Simulation summary

We ran r²SCAN on Al on Hf's site next to Al on Hf's site in monoclinic HfO2 in P21/c (net spin 1 μB at charge -1 and 0 μB at charge -2, in a metastable form at charge -2) (remark: one charge is never the lowest (negative U); the host also self-traps holes; from an extrapolated curve; such barriers missed their lab check, and real ones can be far lower) and found that its classical thermal barrier for hole capture from the 1D configuration-coordinate model, starting charge state -2 is 0.05 eV and its hole capture barrier from Marcus theory (initial charge state -2) is 0.09 eV.
We ran rev-vdW-DF2 on the band of the Si-O stretch of OH bonded to Hf and Si (one mode per cell) at the reacting site before the step O-HfCl(OH)2* + H2O → O-Hf(OH)3* + HCl (earlier: HfCl4 binds at O-H and loses Cl as HCl, then H2O replaces the grafted group's Cl with OH, releasing HCl (twice)) on α-cristobalite SiO2(101) with 4.9 single silanols per nm² (1.6 nm² cell) (remark: such values missed their lab check in r2SCAN+rVV10) and found that its harm. freq. is 807 cm-1.